First-principles data

We ran GGA-PBEsol on randomly placed W atoms on Al sites in NiAl in Pm-3m (6.1 per 100 lattice sites, or 12% of the Al sites) and found that its density of states at the Fermi level is 0.48 states/(eV atom).
When an additional iridium atom in the amorphous AlN matrix (Fermi level at mid-gap) is calculated with DD-PBE0 on r2SCAN geometries (remark: not checked against measurements; a learned potential made the glass), the most stable charge state is 0.00 e.
When an arsenic vacancy with N added, close to the interface between Al2O3 and Ga-terminated GaAs(001) (1.7 Å into the GaAs from interface 1, the upper cation-terminated (001) face of GaAs against Al2O3) is calculated with r²SCAN (remark: one site in one model; includes a wider rearrangement of the stack; not checked against measurements), the binding energy (positive if bound) relative to a free N atom (charge -1 before and after) is 5.55 eV.
When a neutral 180° wall between polar domains in SnS-structured monolayer PbGeTe2 (top Ge–Te, bottom Pb–Te) (started on a row with a lower metal, two walls per 10 cells) is calculated with DFT-LDA (remark: not checked against measurements; the wall may be at a saddle, and functionals differ widely), the wall energy (negative if stripes are preferred) is 26.32 meV/Å, the wall width (from the steepest gradient between rows) is 7.0 Å and the peak polar displacement between the walls as a share of the uniform layer's is 0.99.
When an O atom (of a hydroxyl; neighbours Zn at 2.00 Å (which has 3 O), In at 2.14 Å (5 O); H at 0.963 Å; 0.96 Å from the defect) at interstitial H (charge -1; as a hydroxyl; nearest metals Zn at 2.6 Å, In at 2.7 Å, Ga at 3.4 Å, Ga at 3.5 Å and Zn at 3.6 Å) in amorphous InGaZnO4 of low density (5.24 g/cm³) is calculated with r²SCAN (remark: such values missed their lab check; a learned potential made the glass; metals trap two of the electrons, and in HSE06 such forms are almost never as stable as charge +1; includes a lasting rearrangement of the glass), the quadrupole coupling C_Q of ¹⁷O is -6.91 MHz and the field-gradient asymmetry η is 0.68.
When gaseous B(PH3) (name: (phosphine)boron) is calculated with binary-encounter-Bethe (BEB) theory on G0W0 levels//ωB97X-D3(BJ) (remark: not checked against measurements; a ground state's spin is unsure), the total electron-impact ionization cross section at 8 eV is 0.175 Å², the total electron-impact ionization cross section at 10 eV is 0.889 Å², the total electron-impact ionization cross section at 12 eV is 1.67 Å², the total electron-impact ionization cross section at 15 eV is 2.62 Å², the total electron-impact ionization cross section at 20 eV is 4.48 Å² and the total electron-impact ionization cross section at 30 eV is 6.73 Å².
When La on Hf's site next to Ta on Hf's site in HfO2 in Pca21 (charge -1, spin 1/2, about C1 symmetry, nucleus: Hf with 7 O at 2.04 to 2.23 Å, 3.5 Å from the atom with the most spin) is calculated with PBEsol on HSE06 geometries (remark: the electron may be partly the host's own), the net spin on the atom (in its Voronoi cell) is 0.007 electrons.
When HCHO adsorbed at the bare (-111) face of monoclinic ZrO2 (coverage 0.75 per nm², intact) is calculated with ωB97M-V//r2SCAN+rVV10 (remark: a bond of the surface opens), the adsorption energy (negative if bound) is -1.79 eV.
We ran HSE06 ΔSCF on r2SCAN+rVV10 geometries on a Cu atom (in C5H12CuNO; bonded to O and N, and to 2 O of the surface) of the adsorbed product of the step O-H* + Cu(dmap)2 → O-Cu(dmap)* + Hdmap (dmap = 1-dimethylamino-2-propoxo) on (101)-oriented α-cristobalite SiO2 with a single-silanol surface concentration of 4.9 × 10¹⁴ cm⁻² (coverage 0.61 per nm²) (remark: not checked against measurements; the product may have lower forms; about the mean of a spin-split line; less sure for a transition metal in a compound) and found that its core-level Cu 2p3/2 binding-energy shift (relative to Cu bonded to 2 O and 2 C in gaseous Cu(hfac)(vtms)) is 0.64 eV.
When the reaction H* + H* → H2(g) (recombinative desorption) at two top atoms that face each other across a trough (Ga-H and As-H) on otherwise clean GaAs(110) (1.35 nm² cell) is calculated with transition-state theory on rev-vdW-DF2//r2SCAN+rVV10 (remark: r2SCAN+rVV10 missed its lab check on barriers), the log10 of the rate constant of crossing the barrier in s⁻¹ (400 °C) is 9.5, the log10 of the rate constant of crossing the barrier in s⁻¹ (550 °C) is 10.1 and the log10 of the rate constant of crossing the barrier in s⁻¹ (700 °C) is 10.6.
When the reaction MoO2(acac)2* → MoO2(acac)* + acac* on Mo(110) precovered with 1.1 acac per nm² (1.75 nm² cell, acac: acetylacetonate) is calculated with RPBE//rev-vdW-DF2 (remark: the barrier may be far too high, as the path may not begin at the reactant's lowest pose; the search may have missed a lower arrangement of the layer), the energy of the transition state relative to the gas-phase reactant is -1.92 eV.
We ran rev-vdW-DF2 on the reaction 2 Ni(iPr-dad)2(g) + 3/2 [Al(N(CH3)2)3]2(g) → Ni2Al3(s) + 9 CH3NCH2(g) + 8 CH3CCH(g) + 8 HCN(g) + 33/2 H2(g) (iPr-dad: 1,4-diisopropyl-1,4-diazabutadiene) (remark: this method missed its lab check, putting depositions too far uphill) and found that its electronic reaction energy is 45.62 eV, its reaction free energy with each gas at 1 bar (200 °C) is 11.69 eV, its reaction free energy with each gas at 1 bar (300 °C) is 5.80 eV and its reaction free energy with each gas at 1 bar (400 °C) is -0.11 eV.
When O vacancy with added H near the amorphous HfO2/amorphous Al2O3 interface (1.9 Å into the amorphous HfO2 from interface 1) is calculated with HSE (remark: one site in one model; not checked against measurements), the binding energy (positive if bound) relative to interstitial H 5.8 Å into the amorphous HfO2 (Fermi level at the CBM of amorphous HfO2) is -0.51 eV.
When the reaction AlH(CH3)2* → AlH(CH3)* + CH3* on Al-terminated Al3Ta(110) precovered with 3.6 N(CH3)2 per nm² (1.4 nm² cell) is calculated with RPBE//rev-vdW-DF2 (remark: the layer rearranges into a higher form than its reference, and a lower one may exist; any barrier to entering the layer is left out; only an estimate, as no saddle converged), the energy of the transition state relative to the gas-phase reactant is 0.37 eV.
We ran HSE06 ΔSCF on r2SCAN+rVV10 geometries on a C atom (bonded to 3 H and Si; C-Si 1.87 Å) of intact adsorbed SiMe3(NMe2) on bare Si(111), with adatoms and rest atoms (2×2) (coverage 0.65 per nm²) (remark: not checked against measurements; the real surface's full reconstruction is left out) and found that its core-level C 1s binding-energy shift (relative to C bonded to 3 H and Si in gaseous SiMe3(NMe2), 1.88 Å from its heavy neighbour) is 0.93 eV.
We ran HSE on the Ca-F pair (Ca(Y)–F(O)) in bixbyite Y2O3 (charge +1, spin 1/2, on the Y site with 6 O at a mean 2.28 Å, about C1 symmetry, nucleus: O with 3 Y at 2.31 to 2.55 Å and 1 Ca at 2.48 Å, with the most spin) and found that its principal ¹⁷O hyperfine value (smallest in size) is 78.9 MHz, its principal ¹⁷O hyperfine value (middle in size) is 80.2 MHz, its principal ¹⁷O hyperfine value (largest in size) is -268 MHz and its core-polarization part of the isotropic ¹⁷O hyperfine coupling is 98.8 MHz.
When HfO2 with the monoclinic P21/c structure and dual cation substitution by Sr (6.25%) and Nb (12.5%) (stress-free, one quasi-random Hf26Nb4Sr2O64 cell) is calculated with r²SCAN (remark: not checked against measurements), the mean optical permittivity is 4.71.
We ran LC-ωPBE-D3(BJ)/SMD//B3LYP-D4 with no outer waters and a literature proton hydration energy on the aqueous equilibrium [Cd(C6H5O2)(H2O)4]⁺ ⇌ [Cd(C6H4O2)(H2O)3] + H2O + H⁺ (ligand, in any protonation state: catecholate) (remark: the same calculation in ωB97M-V/SMD missed its lab check; the method's mean absolute error on like measurements is 4.1 log units) and found that its pKa at 25 °C is 9.9.
When an isolated Sn adatom at the A step of stepped Rh(111) (square microfacet) is calculated with transition-state theory on PBEsol (remark: the same calculation in r2SCAN+rVV10 missed its lab check on barriers), the rate per path of hopping along the step's foot (25 °C) is 37000 s⁻¹, the rate per path of hopping along the step's foot (100 °C) is 1.4e+06 s⁻¹, the rate per path of hopping along the step's foot (250 °C) is 9.3e+07 s⁻¹ and the rate per path of hopping along the step's foot (400 °C) is 9.4e+08 s⁻¹.
When hydrogen loss from adsorbed SiHCl3 (SiHCl3* → SiCl3* + H*) on the Si-terminated C54-TiSi2(111) slab carrying 8.8 preadsorbed CH3/nm² (1.36 nm² cell) is calculated with optB88-vdW//rev-vdW-DF2 (remark: the same calculation in rev-vdW-DF2 missed its lab check on clean surfaces' barriers; the barrier may be too high, as the path starts above the reactants' lowest state; the surface itself rearranges; the layer rearranges into a higher form than its reference, and a lower one may exist; may include a further rebuilding of the surface; a lower path, on which other bonds change too, may exist; the barrier may be too low, as DFT didn't follow the whole path), the energy of the transition state relative to the gas-phase reactant is 1.14 eV.
We ran r2SCAN+rVV10 on rescaled r2SCAN geometries on a Br interstitial defect in RhSi in Pnma (Br takes a site of Si and pushes that atom out, under 1 bar of Br2, if no compound forms) (remark: not checked against measurements; the lowest interstitial has a host atom off its site, which may take a high barrier to reach; the small cell strains the interstitial, raising its energy) and found that its log10 of the solubility in Br atoms per host atom (100 °C) is -79.1, its log10 of the solubility in Br atoms per host atom (400 °C) is -45.9 and its log10 of the solubility in Br atoms per host atom (800 °C) is -30.4.
We ran r²SCAN on polar orthorhombic (Pca21) Hf0.75Zr0.25O2 with Ti on 6.25% of the cation sites (stress-free, one quasi-random Hf23Zr7Ti2O64 cell, uniform polarization reversal with the polar and spacer layers swapping roles) (remark: not checked against measurements; another path to the same state is lower) and found that its switching barrier is 44.8 meV per formula unit.
We ran DD-PBE0 on HSE06 geometries on the Al-W pair (Al(Zr)–W(Hf)) in ordered Hf0.5Zr0.5O2 in Pc (polar orthorhombic phase, Hf and Zr in alternate (001) planes, charge -2, spin 3/2, about C1 symmetry, nucleus: O with 1 Al at 1.87 Å, 1 W at 2.09 Å and 1 Zr at 2.15 Å, 2.09 Å from the atom with the most spin) and found that its isotropic ¹⁷O hyperfine coupling a is -4.34 MHz, its axial ¹⁷O hyperfine coupling b (A∥ = a + 2b) is 3.01 MHz, its quadrupole coupling eQVzz/h of ¹⁷O is 3.32 MHz and its net spin on the atom (in its Voronoi cell) is 0.123 electrons.
When Cl diffusion along the coincidence interface of W(001) with TiN(001) (matched at 8:9 surface cells, rotated by 45°, TiN strained by -0.2% and -0.2%) is calculated with GGA-PBEsol (remark: the same calculation in r2SCAN missed its lab check; an idealized interface; may depend on the cell's width), the activation energy including any defect formation (along [-100]) is 2.72 eV, the activation energy in the easiest direction minus the bulk's is -1.30 eV and the activation energy in the easiest direction minus the bulk's, plus the segregation energy is -5.02 eV.